First-principles data

- SrTiB₄ (No. 191): MACE-MPA-0 (machine-learned potential) bulk modulus 174 GPa
- Ag₂SbAlTe₄ (No. 5): PET-OMat-S (machine-learned potential) bulk modulus 37 GPa
- Ta₅W₄Al (No. 123): EAM (force field) bulk modulus 202 GPa
- Rb4BeAsP (Cm): PET-MAD-S 1.6 (machine-learned potential) bulk modulus 16 GPa
- Sc2LiGa2 (P4/mbm): SevenNet-l3i5 (machine-learned potential) (remark: doubtful: it relaxed to a cell whose proportions differ from the given one's by over 8%) bulk modulus 63 GPa
- MnAg₃ (No. 221): DFT-r2SCAN (remark: not the ground state) bulk modulus 100 GPa
- IrCu₅ (No. 65): SevenNet-0 (machine-learned potential) bulk modulus 158 GPa
- NaLiTlPO₄ (No. 82): MACE-MPA-0 (machine-learned potential) bulk modulus 53 GPa
- Ta2W5 (R-3m): DFT-PBEsol bulk modulus 289 GPa
- ordered Ba₀.₇₅Ca₀.₂₅S (No. 123), at the lattice parameters of Ba₃CaSe₄: DFT-HSE06 bulk modulus 27 GPa
- RbKHgTe (No. 216): DFT-r2SCAN bulk modulus 16 GPa
- Li₃AuTe₂ (No. 214): SevenNet-0 (machine-learned potential) bulk modulus 11 GPa
- Ta₈Ru₃In (No. 123): MACE-MPA-0 (machine-learned potential) bulk modulus 212 GPa
- NbTi₂Si₃C₆ (No. 156): PET-OMat-S (machine-learned potential) bulk modulus 177 GPa
- V₂ReS₆ (No. 8), at the lattice parameters of Ta₂ReS₆: r2SCAN+D3(BJ) bulk modulus 34 GPa
- VFeCo₆ (No. 187): PET-OMat-S (machine-learned potential) bulk modulus 169 GPa
- TiTaFePt (F-43m): DFT-r2SCAN bulk modulus 199 GPa
- Mg₄Pd₃Zn (No. 166): DFT-PBEsol bulk modulus 91 GPa
- MnFe₃PtNi (No. 25): PET-OMat-S (machine-learned potential) bulk modulus 128 GPa
- ordered Ta₀.₅Nb₀.₅W (No. 225): PET-MAD-S 1.6 (machine-learned potential) bulk modulus 171 GPa
- CsCl-type LaIn (Pm-3m): HSEsol+SOC bulk modulus 56 GPa
- CdGd3O (R-3m): DFT-PBEsol bulk modulus 80 GPa
- NiAuCu₂In₈ (No. 139): DFT-HSE06 bulk modulus 71 GPa
- Sc₅PdIn₄ (No. 123): PET-OMAD-S (machine-learned potential) bulk modulus 74 GPa
- Cd₃Hg₂ZnTe₆ (No. 8): Stillinger-Weber (force field) bulk modulus 44 GPa
- CdScSbS (No. 160), at the lattice parameters of CdInSbS: DFT-PBEsol bulk modulus 41 GPa
- Co₂WSi₂ (No. 139): DFT-HSE06 bulk modulus 256 GPa
- Sr₂AuP (No. 160), at the lattice parameters of Ba₂AuP: PET-OMat-S (machine-learned potential) bulk modulus 15 GPa
- Sc₆CrIr₅ (No. 71): PET-OMat-S (machine-learned potential) bulk modulus 140 GPa
- BaV₄O₆ (No. 123): MACE-MPA-0 (machine-learned potential) bulk modulus 103 GPa
- Mn2Fe3Pd2Ni3 (P4/mmm): PET-OMat-S (machine-learned potential) bulk modulus 166 GPa
- LiNbPt₂ (No. 123): DFT-r2SCAN bulk modulus 146 GPa